Computed values

GeS in P63mc, sheet, 2 layers; LDA; cleavage energy: 0.4 J m⁻²